Relaxed structures from a DFT study of a neutral Pb atom on Si's site in clean Si(001)-2×1, strained by +3.0% in its plane

They can include metastable forms and reference structures, such as a clean host or a free molecule. Learned potentials proposed many of the starting structures, and made any amorphous part.

A slab (H32PbSi223), relaxed in r2SCAN+rVV10 with the first 64 atoms held:
256
Lattice="15.836 0 0 0 15.836 0 0 0 30" pbc="T T F"
H 1.154 1.98 6
H 2.805 1.98 6
H 5.113 1.98 6
H 6.764 1.98 6
H 9.072 1.98 6
H 10.723 1.98 6
H 13.031 1.98 6
H 14.682 1.98 6
H 1.154 5.939 6
H 2.805 5.939 6
H 5.113 5.939 6
H 6.764 5.939 6
H 9.072 5.939 6
H 10.723 5.939 6
H 13.031 5.939 6
H 14.682 5.939 6
H 1.154 9.898 6
H 2.805 9.898 6
H 5.113 9.898 6
H 6.764 9.898 6
H 9.072 9.898 6
H 10.723 9.898 6
H 13.031 9.898 6
H 14.682 9.898 6
H 1.154 13.857 6
H 2.805 13.857 6
H 5.113 13.857 6
H 6.764 13.857 6
H 9.072 13.857 6
H 10.723 13.857 6
H 13.031 13.857 6
H 14.682 13.857 6
Si 0 1.98 6.942
Si 3.959 1.98 6.942
Si 7.918 1.98 6.942
Si 11.877 1.98 6.942
Si 0 5.939 6.942
Si 3.959 5.939 6.942
Si 7.918 5.939 6.942
Si 11.877 5.939 6.942
Si 0 9.898 6.942
Si 3.959 9.898 6.942
Si 7.918 9.898 6.942
Si 11.877 9.898 6.942
Si 0 13.857 6.942
Si 3.959 13.857 6.942
Si 7.918 13.857 6.942
Si 11.877 13.857 6.942
Si 0 0 8.273
Si 3.959 0 8.273
Si 7.918 0 8.273
Si 11.877 0 8.273
Si 0 3.959 8.273
Si 3.959 3.959 8.273
Si 7.918 3.959 8.273
Si 11.877 3.959 8.273
Si 0 7.918 8.273
Si 3.959 7.918 8.273
Si 7.918 7.918 8.273
Si 11.877 7.918 8.273
Si 0 11.877 8.273
Si 3.959 11.877 8.273
Si 7.918 11.877 8.273
Si 11.877 11.877 8.273
Si 1.98 0 9.598
Si 5.939 0 9.605
Si 9.898 0 9.597
Si 13.856 0 9.605
Si 1.979 3.959 9.597
Si 5.939 3.959 9.604
Si 9.897 3.959 9.597
Si 13.856 3.959 9.604
Si 1.98 7.918 9.597
Si 5.939 7.918 9.604
Si 9.898 7.918 9.596
Si 13.856 7.918 9.604
Si 1.979 11.877 9.597
Si 5.939 11.877 9.604
Si 9.897 11.877 9.597
Si 13.856 11.877 9.604
Si 1.98 1.98 10.923
Si 5.939 1.98 10.935
Si 9.897 1.98 10.921
Si 13.855 1.98 10.935
Si 1.98 5.939 10.922
Si 5.939 5.939 10.935
Si 9.897 5.939 10.921
Si 13.856 5.939 10.935
Si 1.98 9.897 10.922
Si 5.939 9.897 10.935
Si 9.897 9.897 10.921
Si 13.856 9.897 10.935
Si 1.98 13.856 10.923
Si 5.939 13.856 10.935
Si 9.897 13.856 10.921
Si 13.855 13.856 10.935
Si 0.007 1.98 12.257
Si 3.953 1.981 12.257
Si 7.927 1.98 12.257
Si 11.868 1.981 12.257
Si 0.008 5.94 12.256
Si 3.952 5.939 12.256
Si 7.927 5.939 12.256
Si 11.868 5.939 12.256
Si 0.008 9.896 12.256
Si 3.952 9.897 12.256
Si 7.927 9.896 12.256
Si 11.868 9.897 12.256
Si 0.007 13.855 12.257
Si 3.953 13.856 12.257
Si 7.927 13.856 12.257
Si 11.868 13.856 12.257
Si 0.004 0 13.583
Si 3.948 0 13.585
Si 7.928 0 13.584
Si 11.86 0 13.584
Si 0.014 3.961 13.584
Si 3.953 3.961 13.585
Si 7.934 3.96 13.585
Si 11.868 3.961 13.586
Si 0.007 7.918 13.586
Si 3.945 7.918 13.584
Si 7.927 7.918 13.586
Si 11.86 7.918 13.585
Si 0.014 11.874 13.584
Si 3.953 11.876 13.585
Si 7.934 11.875 13.584
Si 11.867 11.876 13.585
Si 1.975 0 14.931
Si 5.939 0 14.889
Si 9.893 0 14.941
Si 13.847 0 14.887
Si 1.984 3.961 14.937
Si 5.946 3.962 14.887
Si 9.901 3.961 14.942
Si 13.86 3.963 14.886
Si 1.976 7.918 14.938
Si 5.935 7.918 14.887
Si 9.893 7.918 14.943
Si 13.849 7.918 14.887
Si 1.984 11.875 14.937
Si 5.946 11.874 14.887
Si 9.901 11.874 14.942
Si 13.86 11.873 14.886
Si 5.943 1.983 16.203
Si 13.854 1.983 16.2
Si 5.941 5.941 16.206
Si 13.853 5.941 16.206
Si 5.941 9.895 16.207
Si 13.852 9.895 16.206
Si 5.943 13.853 16.203
Si 13.854 13.853 16.2
Si 1.978 1.978 16.269
Si 9.898 1.981 16.28
Si 1.98 5.94 16.279
Si 9.897 5.94 16.286
Si 1.98 9.896 16.279
Si 9.897 9.896 16.286
Si 1.978 13.858 16.269
Si 9.898 13.855 16.28
Si 3.997 1.978 17.556
Si 7.881 1.985 17.575
Si 11.917 1.985 17.57
Si 15.796 1.978 17.56
Si 4.002 5.939 17.569
Si 7.877 5.943 17.579
Si 11.916 5.942 17.579
Si 15.794 5.94 17.566
Si 4.002 9.896 17.57
Si 7.878 9.894 17.579
Si 11.916 9.893 17.579
Si 15.794 9.897 17.566
Si 3.997 13.857 17.556
Si 7.881 13.851 17.574
Si 11.917 13.85 17.569
Si 15.795 13.859 17.559
Si 4.036 -0.001 18.88
Si 7.886 0 18.894
Si 11.965 -0.001 18.884
Si 15.805 0 18.89
Si 3.984 3.952 18.886
Si 7.844 3.967 18.909
Si 11.909 3.963 18.908
Si 15.757 3.956 18.884
Si 4.044 7.918 18.9
Si 7.889 7.918 18.917
Si 11.951 7.918 18.915
Si 15.803 7.919 18.896
Si 3.984 11.884 18.887
Si 7.844 11.87 18.909
Si 11.909 11.873 18.907
Si 15.756 11.881 18.883
Si 2.014 -0.001 20.088
Si 9.938 0 20.078
Si 1.944 3.956 20.091
Si 9.869 3.974 20.125
Si 2.012 7.919 20.095
Si 9.926 7.918 20.134
Si 1.943 11.881 20.09
Si 9.87 11.862 20.126
Si 5.958 0 20.333
Si 13.889 0 20.341
Si 5.897 3.948 20.337
Si 13.838 3.954 20.34
Si 5.897 11.887 20.337
Si 13.838 11.882 20.34
Si 5.969 7.919 20.364
Si 13.889 7.919 20.354
Si 1.979 1.977 21.382
Si 9.91 1.97 21.381
Si 1.975 5.937 21.381
Si 9.898 5.946 21.449
Si 1.973 9.901 21.382
Si 9.898 9.89 21.449
Si 1.978 13.859 21.383
Si 9.91 13.866 21.381
Si 5.929 1.969 21.718
Si 13.86 1.977 21.72
Si 5.913 5.918 21.722
Si 13.861 5.926 21.719
Si 5.914 9.918 21.722
Si 13.861 9.91 21.719
Si 5.929 13.866 21.718
Si 13.86 13.859 21.721
Si 3.822 1.874 22.914
Si 11.752 1.881 22.908
Si 8.047 2.028 22.891
Si 0.133 2.073 22.909
Si 8.002 5.696 22.897
Si 0.132 5.837 22.909
Si 3.812 6.034 22.913
Si 3.812 9.806 22.913
Si 0.131 10.001 22.912
Si 8.003 10.138 22.897
Si 0.132 13.76 22.913
Si 8.047 13.807 22.891
Si 3.822 13.96 22.915
Si 11.753 13.956 22.909
Si 11.79 6.068 22.968
Si 11.79 9.769 22.967
Si 8.954 -0.001 23.609
Si 2.943 3.952 23.622
Si 10.894 3.976 23.613
Si 1.006 7.92 23.619
Si 2.939 11.886 23.626
Si 10.894 11.861 23.612
Si 1.014 15.833 23.625
Pb 8.919 7.916 24.068
Si 8.659 3.877 24.235
Si 8.66 11.957 24.234
Si 3.235 -0.001 24.282
Si 11.177 0 24.296
Si 0.725 3.954 24.26
Si 3.227 7.92 24.267
Si 0.718 11.881 24.272
Si 11.621 7.919 24.514

A slab (H32PbSi223), relaxed in r2SCAN+rVV10 with the first 64 atoms held:
256
Lattice="15.836 0 0 0 15.836 0 0 0 30" pbc="T T F"
H 1.154 1.98 6
H 2.805 1.98 6
H 5.113 1.98 6
H 6.764 1.98 6
H 9.072 1.98 6
H 10.723 1.98 6
H 13.031 1.98 6
H 14.682 1.98 6
H 1.154 5.939 6
H 2.805 5.939 6
H 5.113 5.939 6
H 6.764 5.939 6
H 9.072 5.939 6
H 10.723 5.939 6
H 13.031 5.939 6
H 14.682 5.939 6
H 1.154 9.898 6
H 2.805 9.898 6
H 5.113 9.898 6
H 6.764 9.898 6
H 9.072 9.898 6
H 10.723 9.898 6
H 13.031 9.898 6
H 14.682 9.898 6
H 1.154 13.857 6
H 2.805 13.857 6
H 5.113 13.857 6
H 6.764 13.857 6
H 9.072 13.857 6
H 10.723 13.857 6
H 13.031 13.857 6
H 14.682 13.857 6
Si 0 1.98 6.942
Si 3.959 1.98 6.942
Si 7.918 1.98 6.942
Si 11.877 1.98 6.942
Si 0 5.939 6.942
Si 3.959 5.939 6.942
Si 7.918 5.939 6.942
Si 11.877 5.939 6.942
Si 0 9.898 6.942
Si 3.959 9.898 6.942
Si 7.918 9.898 6.942
Si 11.877 9.898 6.942
Si 0 13.857 6.942
Si 3.959 13.857 6.942
Si 7.918 13.857 6.942
Si 11.877 13.857 6.942
Si 0 0 8.273
Si 3.959 0 8.273
Si 7.918 0 8.273
Si 11.877 0 8.273
Si 0 3.959 8.273
Si 3.959 3.959 8.273
Si 7.918 3.959 8.273
Si 11.877 3.959 8.273
Si 0 7.918 8.273
Si 3.959 7.918 8.273
Si 7.918 7.918 8.273
Si 11.877 7.918 8.273
Si 0 11.877 8.273
Si 3.959 11.877 8.273
Si 7.918 11.877 8.273
Si 11.877 11.877 8.273
Si 1.979 0 9.598
Si 5.939 0 9.604
Si 9.897 0 9.597
Si 13.856 0 9.605
Si 1.98 3.958 9.598
Si 5.939 3.959 9.604
Si 9.898 3.959 9.597
Si 13.856 3.959 9.604
Si 1.979 7.918 9.597
Si 5.939 7.918 9.604
Si 9.897 7.918 9.596
Si 13.856 7.918 9.604
Si 1.98 11.878 9.598
Si 5.939 11.877 9.604
Si 9.898 11.877 9.597
Si 13.856 11.877 9.604
Si 1.979 1.979 10.924
Si 5.94 1.98 10.935
Si 9.897 1.98 10.921
Si 13.855 1.98 10.935
Si 1.98 5.938 10.922
Si 5.939 5.939 10.935
Si 9.897 5.939 10.921
Si 13.856 5.939 10.935
Si 1.98 9.898 10.922
Si 5.939 9.897 10.935
Si 9.897 9.897 10.921
Si 13.856 9.897 10.935
Si 1.979 13.857 10.924
Si 5.94 13.856 10.935
Si 9.897 13.856 10.921
Si 13.855 13.856 10.935
Si 0.005 1.98 12.257
Si 3.953 1.979 12.257
Si 7.928 1.98 12.257
Si 11.867 1.98 12.257
Si 0.007 5.938 12.256
Si 3.952 5.939 12.256
Si 7.927 5.938 12.257
Si 11.868 5.939 12.256
Si 0.007 9.897 12.256
Si 3.952 9.897 12.256
Si 7.927 9.897 12.257
Si 11.868 9.897 12.256
Si 0.005 13.856 12.257
Si 3.953 13.858 12.257
Si 7.928 13.856 12.257
Si 11.867 13.857 12.257
Si 0.008 0 13.584
Si 3.957 0 13.587
Si 7.935 0 13.584
Si 11.866 0 13.586
Si 0.006 3.959 13.585
Si 3.946 3.959 13.583
Si 7.928 3.959 13.585
Si 11.86 3.96 13.584
Si 0.014 7.918 13.583
Si 3.953 7.918 13.586
Si 7.935 7.918 13.585
Si 11.868 7.918 13.586
Si 0.006 11.876 13.585
Si 3.946 11.877 13.583
Si 7.928 11.876 13.585
Si 11.86 11.877 13.584
Si 1.981 0 14.929
Si 5.952 0 14.892
Si 9.901 0 14.943
Si 13.854 0 14.891
Si 1.976 3.959 14.935
Si 5.936 3.96 14.886
Si 9.894 3.961 14.942
Si 13.848 3.96 14.887
Si 1.984 7.918 14.936
Si 5.947 7.918 14.888
Si 9.902 7.918 14.942
Si 13.86 7.918 14.886
Si 1.976 11.877 14.935
Si 5.936 11.876 14.886
Si 9.894 11.876 14.942
Si 13.848 11.876 14.887
Si 5.945 1.984 16.206
Si 13.849 1.983 16.206
Si 5.942 5.938 16.205
Si 13.854 5.94 16.204
Si 5.942 9.898 16.204
Si 13.854 9.896 16.203
Si 5.945 13.852 16.206
Si 13.849 13.853 16.206
Si 1.977 1.975 16.268
Si 9.897 1.981 16.282
Si 1.982 5.938 16.275
Si 9.898 5.94 16.285
Si 1.982 9.898 16.275
Si 9.898 9.896 16.285
Si 1.977 13.86 16.268
Si 9.897 13.855 16.282
Si 3.996 1.973 17.556
Si 7.883 1.989 17.58
Si 11.912 1.984 17.579
Si 15.795 1.978 17.56
Si 4.002 5.938 17.566
Si 7.878 5.94 17.577
Si 11.918 5.942 17.576
Si 15.797 5.936 17.562
Si 4.002 9.897 17.566
Si 7.878 9.897 17.577
Si 11.918 9.893 17.576
Si 15.797 9.9 17.562
Si 7.883 13.848 17.58
Si 3.996 13.862 17.556
Si 11.912 13.851 17.579
Si 15.795 13.859 17.56
Si 3.987 0 18.891
Si 7.834 0 18.893
Si 11.907 0 18.901
Si 15.753 0 18.887
Si 4.035 3.949 18.877
Si 7.895 3.97 18.92
Si 11.951 3.968 18.91
Si 15.808 3.954 18.887
Si 3.997 7.918 18.898
Si 7.836 7.918 18.905
Si 11.907 7.918 18.912
Si 15.762 7.918 18.881
Si 4.035 11.886 18.877
Si 7.895 11.866 18.92
Si 11.951 11.867 18.909
Si 15.809 11.882 18.887
Si 1.942 0 20.09
Si 9.859 0.001 20.092
Si 2.015 3.954 20.087
Si 9.938 3.997 20.146
Si 1.949 7.918 20.089
Si 9.86 7.919 20.115
Si 9.938 11.84 20.145
Si 2.015 11.882 20.088
Si 5.904 0 20.343
Si 13.83 -0.001 20.346
Si 5.95 3.948 20.332
Si 13.895 3.951 20.338
Si 13.843 7.917 20.336
Si 5.95 11.888 20.332
Si 13.895 11.885 20.337
Si 5.91 7.918 20.359
Si 1.978 1.978 21.384
Si 9.895 1.981 21.396
Si 1.983 5.936 21.375
Si 1.983 9.9 21.376
Si 1.978 13.858 21.384
Si 9.895 13.857 21.395
Si 9.876 5.985 21.46
Si 9.876 9.853 21.461
Si 5.935 1.976 21.724
Si 13.86 1.977 21.726
Si 5.924 5.911 21.71
Si 13.883 5.932 21.702
Si 5.925 9.925 21.711
Si 13.883 9.904 21.702
Si 5.935 13.86 21.723
Si 13.86 13.859 21.725
Si 0.133 1.877 22.915
Si 8.041 1.856 22.921
Si 3.825 2.074 22.913
Si 11.751 2.076 22.917
Si 3.823 5.832 22.904
Si 11.803 5.874 22.92
Si 0.142 6.031 22.902
Si 0.141 9.803 22.903
Si 3.824 10.004 22.904
Si 11.803 9.962 22.92
Si 3.825 13.763 22.913
Si 11.751 13.76 22.917
Si 0.133 13.958 22.915
Si 8.042 13.977 22.92
Si 7.985 5.961 22.951
Si 7.985 9.871 22.953
Si 2.943 0 23.627
Si 10.874 0 23.642
Si 8.914 3.926 23.583
Si 1.014 3.952 23.623
Si 2.957 7.918 23.611
Si 1.013 11.882 23.623
Si 8.914 11.906 23.584
Si 11.075 7.918 23.797
Si 11.144 3.974 24.248
Si 0.736 7.917 24.246
Si 11.145 11.862 24.249
Si 0.721 -0.001 24.278
Si 3.235 3.956 24.267
Si 3.234 11.88 24.267
Si 8.643 15.834 24.289
Pb 8.483 7.916 24.883

A slab (H32PbSi223), relaxed in r2SCAN+rVV10 with the first 64 atoms held:
256
Lattice="15.836 0 0 0 15.836 0 0 0 30" pbc="T T F"
H 1.154 1.98 6
H 2.805 1.98 6
H 5.113 1.98 6
H 6.764 1.98 6
H 9.072 1.98 6
H 10.723 1.98 6
H 13.031 1.98 6
H 14.682 1.98 6
H 1.154 5.939 6
H 2.805 5.939 6
H 5.113 5.939 6
H 6.764 5.939 6
H 9.072 5.939 6
H 10.723 5.939 6
H 13.031 5.939 6
H 14.682 5.939 6
H 1.154 9.898 6
H 2.805 9.898 6
H 5.113 9.898 6
H 6.764 9.898 6
H 9.072 9.898 6
H 10.723 9.898 6
H 13.031 9.898 6
H 14.682 9.898 6
H 1.154 13.857 6
H 2.805 13.857 6
H 5.113 13.857 6
H 6.764 13.857 6
H 9.072 13.857 6
H 10.723 13.857 6
H 13.031 13.857 6
H 14.682 13.857 6
Si 0 1.98 6.942
Si 3.959 1.98 6.942
Si 7.918 1.98 6.942
Si 11.877 1.98 6.942
Si 0 5.939 6.942
Si 3.959 5.939 6.942
Si 7.918 5.939 6.942
Si 11.877 5.939 6.942
Si 0 9.898 6.942
Si 3.959 9.898 6.942
Si 7.918 9.898 6.942
Si 11.877 9.898 6.942
Si 0 13.857 6.942
Si 3.959 13.857 6.942
Si 7.918 13.857 6.942
Si 11.877 13.857 6.942
Si 0 0 8.273
Si 3.959 0 8.273
Si 7.918 0 8.273
Si 11.877 0 8.273
Si 0 3.959 8.273
Si 3.959 3.959 8.273
Si 7.918 3.959 8.273
Si 11.877 3.959 8.273
Si 0 7.918 8.273
Si 3.959 7.918 8.273
Si 7.918 7.918 8.273
Si 11.877 7.918 8.273
Si 0 11.877 8.273
Si 3.959 11.877 8.273
Si 7.918 11.877 8.273
Si 11.877 11.877 8.273
Si 1.98 0 9.597
Si 5.939 0 9.605
Si 9.897 0 9.597
Si 13.856 0 9.605
Si 1.98 3.959 9.597
Si 5.939 3.959 9.604
Si 9.898 3.959 9.597
Si 13.856 3.959 9.605
Si 1.98 7.918 9.597
Si 5.939 7.918 9.604
Si 9.897 7.918 9.597
Si 13.856 7.918 9.605
Si 1.98 11.877 9.597
Si 5.939 11.877 9.605
Si 9.897 11.877 9.597
Si 13.856 11.877 9.605
Si 1.98 1.979 10.922
Si 5.939 1.98 10.935
Si 9.897 1.98 10.922
Si 13.856 1.98 10.936
Si 1.98 5.938 10.922
Si 5.939 5.939 10.935
Si 9.897 5.939 10.921
Si 13.856 5.939 10.936
Si 1.981 9.897 10.922
Si 5.939 9.897 10.935
Si 9.897 9.897 10.921
Si 13.856 9.897 10.936
Si 1.981 13.856 10.922
Si 5.939 13.857 10.936
Si 9.896 13.856 10.921
Si 13.854 13.857 10.935
Si 0.009 1.98 12.256
Si 3.952 1.98 12.257
Si 7.927 1.98 12.258
Si 11.867 1.98 12.257
Si 0.008 5.938 12.256
Si 3.952 5.939 12.257
Si 7.927 5.938 12.257
Si 11.867 5.939 12.257
Si 0.009 9.897 12.255
Si 3.952 9.897 12.257
Si 7.927 9.897 12.257
Si 11.867 9.897 12.257
Si 0.007 13.856 12.253
Si 3.953 13.857 12.258
Si 7.926 13.856 12.258
Si 11.866 13.857 12.257
Si 3.955 0.002 13.587
Si 7.934 0 13.585
Si 11.866 0 13.586
Si 0.008 3.959 13.585
Si 3.945 3.96 13.584
Si 7.926 3.959 13.587
Si 11.859 3.96 13.585
Si 0.015 7.918 13.583
Si 3.953 7.918 13.586
Si 7.934 7.917 13.586
Si 11.867 7.918 13.586
Si 0.008 11.878 13.582
Si 3.948 11.876 13.585
Si 7.926 11.876 13.586
Si 11.858 11.877 13.585
Si 0.015 15.834 13.581
Si 1.984 -0.001 14.936
Si 5.947 0.001 14.891
Si 9.899 0.001 14.944
Si 1.976 3.96 14.938
Si 5.934 3.96 14.888
Si 9.892 3.96 14.944
Si 13.85 3.959 14.884
Si 1.984 7.919 14.938
Si 5.945 7.917 14.889
Si 9.9 7.917 14.944
Si 13.861 7.917 14.884
Si 1.976 11.88 14.934
Si 5.937 11.876 14.89
Si 9.891 11.875 14.944
Si 13.85 11.875 14.882
Si 13.861 15.834 14.882
Si 5.941 1.983 16.208
Si 13.853 1.977 16.196
Si 5.94 5.938 16.207
Si 13.853 5.939 16.201
Si 5.942 9.895 16.208
Si 13.852 9.897 16.198
Si 5.944 13.856 16.207
Si 13.86 13.854 16.197
Si 1.976 1.978 16.274
Si 9.895 1.981 16.286
Si 1.979 5.94 16.278
Si 9.896 5.938 16.286
Si 1.976 9.903 16.272
Si 9.895 9.895 16.287
Si 1.988 13.857 16.277
Si 9.897 13.855 16.282
Si 3.995 1.975 17.562
Si 7.877 1.987 17.583
Si 11.92 1.977 17.569
Si 15.79 1.98 17.561
Si 3.999 5.943 17.57
Si 7.875 5.937 17.579
Si 11.918 5.938 17.574
Si 15.793 5.939 17.565
Si 3.994 9.908 17.56
Si 7.877 9.89 17.585
Si 11.918 9.891 17.571
Si 15.791 9.902 17.561
Si 4.008 13.86 17.575
Si 7.879 13.854 17.578
Si 11.923 13.852 17.562
Si 15.802 13.856 17.558
Si 3.998 0.006 18.905
Si 7.841 0.002 18.901
Si 4.026 3.953 18.884
Si 7.888 3.967 18.923
Si 11.956 3.956 18.897
Si 15.792 3.958 18.891
Si 3.974 7.935 18.886
Si 7.836 7.907 18.918
Si 11.902 7.914 18.908
Si 15.745 7.922 18.884
Si 4.048 11.879 18.9
Si 7.891 11.872 18.911
Si 11.964 11.874 18.89
Si 15.813 11.88 18.889
Si 11.918 15.829 18.89
Si 15.764 15.834 18.882
Si 1.949 0.005 20.095
Si 1.998 3.957 20.088
Si 9.942 3.954 20.12
Si 1.931 7.929 20.089
Si 9.865 7.878 20.128
Si 2.019 11.881 20.095
Si 9.942 11.856 20.1
Si 9.876 15.822 20.089
Si 5.944 3.949 20.344
Si 5.882 7.94 20.344
Si 13.827 7.917 20.348
Si 13.897 11.884 20.335
Si 13.842 15.829 20.331
Si 5.917 0.011 20.362
Si 13.881 3.964 20.353
Si 5.974 11.876 20.365
Si 1.982 1.984 21.389
Si 9.922 1.957 21.388
Si 1.91 5.943 21.364
Si 9.936 5.905 21.443
Si 1.981 9.903 21.391
Si 9.911 9.874 21.395
Si 9.912 13.842 21.389
Si 1.986 13.861 21.386
Si 13.872 1.966 21.707
Si 5.733 5.941 21.659
Si 13.843 5.946 21.744
Si 13.872 9.907 21.708
Si 5.945 13.864 21.737
Si 13.869 13.859 21.717
Si 5.952 1.991 21.756
Si 5.953 9.901 21.761
Si 0.131 1.879 22.91
Si 8.093 1.872 22.92
Si 3.825 2.088 22.926
Si 11.786 2.063 22.907
Si 3.711 5.838 22.897
Si 0.102 6.039 22.917
Si 0.13 9.808 22.912
Si 8.092 9.878 22.946
Si 3.826 9.999 22.929
Si 11.781 9.998 22.901
Si 3.83 13.767 22.919
Si 11.766 13.757 22.911
Si 0.138 13.957 22.911
Si 8.058 13.989 22.924
Si 11.763 5.842 22.966
Pb 7.864 6.14 23.264
Si 2.948 0.008 23.63
Si 0.989 3.959 23.628
Si 2.908 7.934 23.629
Si 1.01 11.882 23.631
Si 8.966 11.948 23.604
Si 10.897 15.833 23.631
Si 10.917 7.957 23.691
Si 9.035 3.856 23.788
Si 0.726 0.002 24.266
Si 8.671 0.006 24.286
Si 11.292 3.913 24.333
Si 3.207 3.963 24.285
Si 0.691 7.925 24.27
Si 3.231 11.886 24.273
Si 11.189 11.88 24.282
Si 8.777 8.269 24.605
